Simulation summary

DFT (r2SCAN) gives a neutral O interstitial in MnNi6Zn (space group P-6m2) (24-atom cell, from the pure elements) (remark: doubtful) a ΔEf of -0.14 eV.

DFT (r2SCAN) gives Mn substituting for Cr in CrIr5 (space group Cmmm) (1 in 6) a density of states N(E) averaged over approximately EF ± 0.4 eV of 0.778 states/eV per atom, a spin polarization ratio near the Fermi energy of 20.18 %, a net spin magnetization integrated over the cell of 7.944 μB and a largest local magnetic moment (spin contribution) of 3.307 μB.